ZnSn3O4 [Amm2], free-standing 2D crystal, 2-layer-thick film by r²SCAN (remark: doubtful) → E_vac − E_CBM 2.8 eV
Fe5HfB2 [Immm], chlorine replacing boron, x_Cl = 25% by LDA → density of states within about 0.4 eV of the Fermi energy 0.947 states/eV per atom, spin polarisation near the Fermi level -35.48 %, total spin moment ms of the cell 18.15 Bohr magnetons, largest atomic spin magnetic moment 2.113 Bohr magnetons
Pt3Sr [R-3m], neutral vacancy on the platinum sublattice (site 1 of 3), cell size N_atoms = 36 by r²SCAN → mean radial shift ⟨Δr⟩ of the defect's first neighbours (negative if inward) 0.067 Å, maximum displacement of a host atom from its unrelaxed position 0.096 Å
EuPtGe3 [I4mm], (100) surface, 6.7 Å film by PBEsol+SOC → magnetization M 1.4 μ_B/atom
uranium dodecaboride (UB12) [Fm-3m], (001) slab, 3.7 Å thin film by HSE06 (remark: doubtful: it includes the strain energy of another functional's geometry) → surface energy γ 4.1 J m-2
AgInGa2 [P4/mmm], neutral In-on-Ag antisite, 32-atom cell by HSE06 → density of states within about 0.4 eV of the Fermi energy 0.317 states/eV per atom
MgV4AlC2 [P-6m2], neutral Al-on-V antisite (site 1 of 2), 32-atom cell by r²SCAN → mean radial shift ⟨Δr⟩ of the defect's first neighbours (negative if inward) 0.042 Å, maximum displacement of a host atom from its unrelaxed position 0.047 Å
ordered Ge0.125Si0.875 [P-4m2] by optB88-vdW → theoretical maximum gap around the Fermi energy 0.625 eV, theoretical energy gap between occupied and unoccupied states 0.625 eV
KGeF3 [P21/m], (010) slab, 11.2 Å thin film by HSE06 → valence band maximum below the vacuum level 6.8 eV
Pt5Co [P-62m], (10-10) slab, 8.2 Å thin film by HSE06 → electron work function 4.9 eV
nickel monoboride (NiB) [Pnma], (001) slab, 11.8 Å thin film by r²SCAN → density of states within about 0.2 eV of the Fermi energy 0.382 states/eV per atom
SnNbZr [I4/mmm], (100) slab, 8.0 Å thin film by HSE06 → electron work function 4.1 eV
zircon-type lanthanum vanadate, hydrogen replacing oxygen, x_H = 12.5% by r2SCAN+SOC → total spin moment ms of the cell 1 Bohr magnetons, largest atomic spin magnetic moment 0.904 Bohr magnetons, maximum absolute site-resolved orbital moment m_orb 0.006 Bohr magnetons
SrGeSe3 [C2/m], (001) surface, 4.7 Å film by r²SCAN → surface energy γ 0.2 J m-2
TiTa [P4/nmm], (001) surface, 19.3 Å film by r²SCAN → electron work function 3.3 eV
Sr4TiCoO8 [Cmmm], neutral O interstitial, 28-atom cell by GGA-PBEsol → density of states within about 0.4 eV of the Fermi energy 0.331 states/eV per atom, spin polarisation near the Fermi level -60.31 %, largest atomic spin magnetic moment 0.695 Bohr magnetons